Computed values

PSG with a cation fraction P/(P + Si) of 1/9 (model Si32P4O74), reaction P-O + HBr → P-Br + H-O of one molecule with one P-O bond, at one 1.55 Å bond picked as typical, with the attacked P bonded to 4 O, and the leaving O to 1 P and 1 Si at an angle of 152° to the bond, in the product by r2SCAN+rVV10 (remark: the glass is a bond-switching model) => r(P_attacked–O_leaving) 3.27 Å, separation between the P under attack and the incoming molecule's Br 2.12 Å, distance between the Br of the molecule and the transferred H 2.94 Å, internuclear distance r from the migrating H to the leaving-group O 0.99 Å